Simulation summary

- gallium mononitride, beryllium substitutional on gallium paired with an indium substitutional on gallium, charge 0, spin 1/2, about C1 symmetry, nucleus: Be with 3 N at 1.68 to 1.72 Å, part of the defect, 2.67 Å from the atom with the most spin: r2SCAN on HSE06 geometries A_iso(⁹Be) 1.47 MHz, ⁹Be dipolar HFC constant A_dip (A∥ = A_iso + 2A_dip) -0.44 MHz, quadrupole interaction constant eQV_zz/h for ⁹Be 2.03 MHz, site spin magnetisation (Voronoi-cell integration) 0.001 electrons